* Sr2Pd3 (space group Cmce): DFT-r2SCAN formation energy from the elements -0.7 eV atom⁻¹